Calculated properties

[HSE06] monoclinic HfO2 (P2_1/c), carbon-copper pair (C_O–Cu_i), minimum-energy configuration at every charge state (remark: the supercell may bias an open shell's anisotropy; not checked against measurements): biaxial strain coefficient of the formation energy, (001) plane, tensile strain positive, charge state q = 0 = -167 meV/%, formation energy change per unit tensile strain under [100] uniaxial stress, defect charge 0 = -56 meV/%
[HSE06] ZrHfO4 (Pc), tungsten-hydrogen pair (W_Hf–H_i), ordered alloy, lowest-energy configuration for each charge state (remark: the supercell may bias an open shell's anisotropy; not checked against measurements): rate of change of the formation energy with equibiaxial tensile strain in (001), charge -1, Fermi level at the top of the valence band = 10 meV/%, formation energy strain slope, uniaxial tension ∥ [100], q = -1, E_F − E_VBM = 0 = 36 meV/%